* ZrPtPb [F-43m]: hybrid DFT (HSE06) calculated band gap 1.1 eV